Calculated properties

Within r2SCAN meta-GGA, Pb at the Σ5 (310)[001] symmetric tilt grain boundary in fcc Au (one solute atom per 0.54 nm²) (remark: this method missed its lab check) is found to have a segregation energy from a substitutional site in bulk Au (negative if bound) (most stable site) of -0.95 eV.